{"formula": "As₂I₉Sc", "sg": "P1", "case": "Ge substitutional on As (Ge_As)", "xc": "the study of a defect (r²SCAN+rVV10, against HSE06's band edges, with one trapped carrier's self-interaction removed)", "defect's formation energy in mid-gap, under the growth that favours it [eV]": 0.00}